ordered GaP0.25As0.5Sb0.25 [P3m1], neutral Ga-site vacancy (VGa) (next to 1 As and 3 Sb), 32-site supercell / PBE (remark: doubtful) / density of states within about 0.4 eV of the Fermi level: 0.188 states/eV per atom
ordered Li2ScTa0.5Nb0.5S4 [C2/m] / WC / density of states within about 0.4 eV of the Fermi level: 0.360 states/eV per atom
Zr6FeTe2 [P31m], Br substituting for Te, 1 in 6 / r2SCAN / density of states within about 0.4 eV of the Fermi level: 0.792 states/eV per atom
SnGe4 [C2/m] / LDA / density of states within about 0.4 eV of the Fermi level: 0.087 states/eV per atom
Si4 Ta1 Ti1 [F222], substitutional Ni on the Si site (NiSi) (14-fold site), 1-in-24 replacement / PBEsol / density of states within about 0.4 eV of the Fermi level: 0.340 states/eV per atom
C1 Nb1 Ta1 [P3m1], substitutional Sc on the Nb site (ScNb) (site 1 of 3), x_Sc = 8.33% / PBE / density of states within about 0.4 eV of the Fermi level: 0.415 states/eV per atom
rock-salt ZnTe [Fm-3m] / PBE / density of states within about 0.4 eV of the Fermi level: 0.413 states/eV per atom
As1 Ga1 In1 N1 [P3m1] / PBEsol / density of states within about 0.4 eV of the Fermi level: 0.295 states/eV per atom